Calculated properties

Task: estimate the LAK ΔSCF on r²SCAN geometries result for an O atom (bonded to 2 Hf at 2.11 to 2.33 Å, 1 Zr at 2.21 Å and 1 La at 2.36 Å; bonded to the added La; 4.1 Å into the orthorhombic Hf0.5Zr0.5O2 from the electrode's outer plane that the polarization points away from) at La on Zr's site (2.9 Å into the orthorhombic Hf0.5Zr0.5O2 from the electrode's outer plane that the polarization points away from) in a stack of o-phase Hf₀.₅Zr₀.₅O₂ MIM stack (TiN(111) electrodes, O excess of 5.6 atoms nm⁻²) (remark: atoms' shifts narrowly missed their lab check; one small model of the interface; the oxide has a head-to-head domain wall; the shift's zero is unsure by a few tenths of an eV).
Answer: core-level O 1s binding-energy shift (relative to the mean line 3 to 5.5 Å from the metal in the orthorhombic Hf0.5Zr0.5O2 without the defect) -0.44 eV

Q: What does HSE06 on r²SCAN geometries give for a Ga atom (bonded to 5 O; 2.45 Å from the defect) at interstitial H (charge +1; as a hydroxyl; nearest metals Ga at 2.4 Å, In at 2.6 Å, Ga at 2.7 Å, Ga at 2.7 Å and In at 3.2 Å) in a-InGaZnO (In:Ga:Zn = 3:2:1) (remark: such values missed their lab check; a learned potential made the glass)?
A: The quadrupole coupling C_Q of ⁷¹Ga is -18.2 MHz.

Q: What does r²SCAN+rVV10//rev-vdW-DF2 give for solid Fe(C8H7F3NOS)2(OtBu) (C8H7F3NOS has SMILES Cc1nc(C=C([O-])C(F)(F)F)sc1C) (P1̄ phase, molecular solid, 2 formula units in each primitive cell) (remark: the same calculation in rev-vdW-DF2 missed its lab check on differences between like compounds)?
A: The sublimation enthalpy at 298 K is 191.1 kJ/mol.

Task: estimate the vdW-DF2 result for OH adsorbed on a bare ZrN(100) slab (not dissociated, surface concentration 0.73E14 cm-2) (remark: the program warned about an electronic state).
Answer: shortest bond from adsorbate O to surface Zr 2.01 Å

Q: What does ωB97M-V/SMD//B3LYP-D4 give for the second intermediate in the aqueous cleavage of the Si-N bond of Si(OH)F2-NHSiH3 (a cluster model of silicon nitride) by F⁻ with NH4⁺ (3 further explicit waters, etchant at 1 mol/L, its parts already together, associative path; at this point: adduct)?
A: The Si-N Wiberg bond order (bond to the leaving group) is 0.45, the intrinsic atomic orbital charge on the central Si is 1.99 e and the intrinsic atomic orbital charge on the leaving N is -0.95 e.

Q: What does a mean-field microkinetic model on optB88-vdW//rev-vdW-DF2 (worse than guessing on published processes) give for Mo₅Si₃-on-Mo₅Si₃(110) thermal ALD (Si-terminated starting surface, MoF₅ pulse, then SiHCl₃ pulse, then H₂ pulse) (doses: 10 Pa for 2 s then 100 Pa for 10 s then 100 Pa for 10 s, with 5 s purges) (remark: this model missed its lab check; growth from the precursor alone may be false; saturation is unsure, as dense layers rebuild the surface; no growth of Mo5Si3; that may be false, as this functional puts deposition too far uphill)?
A: The net Mo growth per cycle (100 °C) is 0.00 atoms/nm², the net Si growth per cycle (100 °C) is 0.00 atoms/nm², the net Mo growth per cycle (400 °C) is 0.071 atoms/nm² and the net Si growth per cycle (400 °C) is 0.00 atoms/nm².

Task: estimate the DFT (r2SCAN) result for C replacing Si near the SiO₂/4H-SiC interfaces on both polar faces (model 3) (interface 1 between SiO₂ and the Si face, (0001), of 4H-SiC, site 0.8 Å into the 4H-SiC, bonded to 3 C and 1 O) (remark: one site in one model; its rebonding leaves an atom further out short of a bond; the same calculation in HSE06 missed its lab check).
Answer: effective correlation energy U (charge +1) 0.03 eV

Task: estimate the r²SCAN with a full core hole result for an O atom (neighbours Zn at 1.94 Å (which has 3 O), Zn at 1.97 Å (4 O), Zn at 1.99 Å (3 O), Zn at 2.03 Å (4 O); 2.61 Å from the defect) at an O vacancy (charge 0; the missing O was bonded to 2 In and 2 Zn; nearest metals In at 1.7 Å, Zn at 1.7 Å, In at 2.4 Å, Zn at 2.7 Å and Zn at 3.1 Å) in a-InGaZnO (In:Ga:Zn = 5:1:6) (broadening width 1 eV, energies corrected to reproduce the experimental peak in ZnO) (remark: such values missed their lab check; a learned potential made the glass).
Answer: onset of the O K-edge absorption (where the cross-section reaches 0.25 Mb) 532.01 eV, centroid of the O K-edge absorption (over 528 to 548 eV) 538.40 eV, peak energy of the O K-edge absorption (1st of 3 peaks) 535.1 eV, peak energy of the O K-edge absorption (2nd of 3 peaks) 538.5 eV and peak energy of the O K-edge absorption (3rd of 3 peaks) 543.8 eV

Q: What does r²SCAN+rVV10 give for monoclinic (P21/c) ZrO2 with Mg on 6.25% of the cation sites and Nb on 12.5% of the cation sites (stress-free, one quasi-random Zr26Nb4Mg2O64 cell)?
A: The density is 5.751 g/cm³ and the effective polar phonon frequency is 342 cm-1.

Task: estimate the hybrid DFT (HSE06) result for Sr on the Zr site in t-ZrO₂.
Answer: displacement of the Sr atom from the lattice site (charge 0) 0.06 Å

Task: estimate the LAK on r²SCAN geometries result for an O atom (bonded to 1 In and 2 Ga; 3.39 Å from the defect) at interstitial H (charge -1; as a hydroxyl; nearest metals Ga at 2.4 Å, Ga at 2.6 Å, Ga at 2.7 Å, Ga at 2.7 Å and Ga at 2.8 Å) in amorphous In-Ga oxide (In:Ga = 1:5) (remark: such values missed their lab check; a learned potential made the glass; metals trap two of the electrons, and in HSE06 such forms are almost never as stable as charge +1).
Answer: quadrupole coupling C_Q of ¹⁷O 3.71 MHz

Q: What does r²SCAN+rVV10 give for a shorted capacitor of polar (Pca21) Hf0.5Zr0.5O2 (001) between B-ended ZrB2(0001) electrodes (8 cation planes thick, ordered alloy, AlB2-type ZrB2 strained to fit the film, abrupt single-domain model, polarization counted from cubic fluorite) (remark: not checked against measurements)?
A: The out-of-plane electric field in the film (negative if it opposes the polarization) is 4.5 MV/cm.

Q: What does hybrid DFT (HSE06) give for F on O's site next to Ti on Hf's site in HfSiO4 in I41/amd (charge 0, spin 1/2, about Cs symmetry, nucleus: F with 1 Si at 1.65 Å and 1 Hf at 2.23 Å, part of the defect, 2.77 Å from the atom with the most spin) (remark: in a test radical the isotropic part was over 25% off the all-electron value)?
A: The principal ¹⁹F hyperfine value (smallest in size) is 81.1 MHz, the principal ¹⁹F hyperfine value (middle in size) is 81.2 MHz, the principal ¹⁹F hyperfine value (largest in size) is 125 MHz and the core-polarization part of the isotropic ¹⁹F hyperfine coupling is -6.41 MHz.

Q: What does r²SCAN ΔSCF on r²SCAN+rVV10 geometries give for an F atom (bonded to C; one of 2 alike) of intact adsorbed CHF3 on fluorinated monoclinic HfO₂(1̄11) with a surface F density of 18.3 × 10¹⁴ cm⁻² (0.76 nm⁻² coverage) (remark: not checked against measurements; the surface is metastable, as it has a lower form)?
A: The core-level F 1s binding-energy shift (relative to F bonded to C in gaseous CHF3) is -0.15 eV, the initial-state part of the F 1s shift (relative to F bonded to C in gaseous CHF3) is 1.02 eV and the final-state (screening) part of the F 1s shift (relative to F bonded to C in gaseous CHF3) is -1.17 eV.

Q: What does r²SCAN+rVV10 give for the band of the Si-H stretch of SiH bonded to three Si (the lower in wavenumber of 2 such; one mode per cell) at the reacting site after the step GaCl3(g) → GaCl2* + Cl* (at two bonded surface atoms (bare Si and bare Si)) on Si(110) slab with H atoms on the remaining surface sites (1.3 nm² supercell) (remark: the product may have lower forms)?
A: The mean length of the stretching bonds is 1.498 Å and the Cartesian force constant between the bond's two atoms (along the bond) is 15.4 eV/Å².

Q: What does DFT (r2SCAN) give for Al on Si's site near the interface of SiO2 on the polar faces of Al0.25Ga0.75N (2.4 Å into the amorphous SiO2 from interface 1, the metal face, (0001), of Al0.25Ga0.75N against SiO2, at a site bonded to 4 O) (remark: one site in one model; one charge is only metastable; involves a charge at which the stack's own anions bond to each other; the same calculation in HSE06 missed its lab check)?
A: The transition level above valence band of Al0.25Ga0.75N (+1/0) is -0.68 eV.

Q: What does hybrid DFT (HSE06) give for Mg on Ga's site next to a vacancy of Ga in beta-Ga2O3 in C2/m (on the Ga site with 4 O neighbours at a mean 1.84 Å and the Ga site with 4 O neighbours at a mean 1.84 Å, net spin 1 μB at charge +1 and 2 μB at charge 0, in a metastable form at charge 0) (remark: the same atoms are lower as another defect; one charge is never the lowest (negative U); the pair isn't bound at some charges)?
A: The mass-weighted displacement ΔQ between the charge states (+1/0) is 3.77 amu^½ Å and the largest displacement of an atom between the charge states (+1/0) is 0.56 Å.

Q: What does DD-r²SCAN give for a Si–vacancy defect pair (Si_Al–V_O) in rhombohedral LaAlO₃ in R3̄c, rhombohedral (ground-state configuration in each charge state) (remark: rough, as the host's stress is far from linear; the pair may not be bound; the supercell may bias an open shell's anisotropy; not checked against measurements)?
A: The slope of the formation energy with tensile biaxial strain in the (001) plane (charge +2, Fermi level at the valence band top) is 92 meV/%, the slope of the formation energy with tensile strain under uniaxial stress along [100] (charge +2, Fermi level at the valence band top, minimum over orientations) is -5 meV/% and the slope of the formation energy with tensile strain under uniaxial stress along [100] (charge +2, Fermi level at the valence band top, maximum over orientations) is 36 meV/%.

Task: estimate the r²SCAN+rVV10 with HSE06 band edges result for an Ag interstitial defect in ordered InAs₀.₂₅P₀.₇₅ in P4̄3m, cubic (ordered alloy) (remark: a lower state may be missing).
Answer: highest stable charge 1 e and lowest stable charge 0.00 e

Q: What does HISS give for an As–F defect pair (As_N–F_N) in wurtzite GaN (μ_tot(q = +1) = 1 μB, μ_tot(q = 0) = 0 μB) (remark: one charge is never the lowest (negative U))?
A: The mass-weighted displacement ΔQ between the charge states (+1/0) is 3.29 amu^½ Å and the largest displacement of an atom between the charge states (+1/0) is 0.31 Å.

Task: estimate the DFT (r2SCAN) result for an In atom (bonded to 5 O; 3.34 Å from the defect) at an O vacancy (charge +2; the missing O was bonded to 3 In and 1 Zn; nearest metals Zn at 2.1 Å, In at 2.5 Å, In at 2.6 Å, In at 2.8 Å and Zn at 3.1 Å) in amorphous In-Ga-Zn oxide (In:Ga:Zn = 5:1:3) (remark: such values missed their lab check, which had only other elements; a learned potential made the glass; includes a lasting rearrangement of the glass).
Answer: quadrupole coupling C_Q of ¹¹⁵In 161 MHz and field-gradient asymmetry η 0.62

Task: estimate the DFT (r2SCAN) result for the R3m phase of InGaZnO₄ with tungsten impurities occupying 4% of the gallium lattice sites (4.9×10²⁰ per cm³) (separate Ga and Zn layers, neutral dopants (periodic supercell), pristine r2SCAN lattice, site symmetry 3m, spin-orbit coupling excluded) (remark: not checked against measurements; another form is close in energy, and other methods may prefer it).
Answer: Fermi level above the conduction band edge (undoped host with as many electrons in rigid bands) 0.788 eV and density of states at the Fermi level (undoped host with as many electrons in rigid bands) 1.1e+21 per eV per cm³

Task: estimate the r²SCAN+rVV10 result for reconstructed SiO₂ (α-cristobalite) (101) with NH₂, after replacing 1.2 NH₂ per nm² by F (surface unit cell of 1.63 nm²) (remark: the surface is metastable, as it has a lower form).
Answer: number of broken back bonds in the cell 0

Task: estimate the r²SCAN+rVV10 result for a 4-atom tin cluster adsorbed on the hydrogen-passivated 4H-SiC(0001) surface (one H per outermost Si) (lowest-energy flat-lying configuration).
Answer: shortest Sn-Sn distance within the cluster 2.83 Å, shortest distance to a surface H atom 2.85 Å, net Bader charge on the cluster 0.06 e, net Hirshfeld spin moment on the cluster 0.0 μB and adhesion energy against the free cluster frozen in this shape (positive if bound) 0.53 eV